{"compound": "Ta3P5", "space_group": "#63", "system": "-1.5% biaxial strain in the (010) plane", "method": "TM", "density of states within about 0.4 eV of the Fermi level [states/eV per atom]": 0.542, "energy relative to the unstrained cell [meV/atom]": 4.225, "mean in-plane stress, positive in tension [GPa]": -2.674}
{"compound": "HfSSe", "space_group": "#156", "system": "at 1.5 GPa", "method": "r2SCANh", "calculated band gap [eV]": 1.1}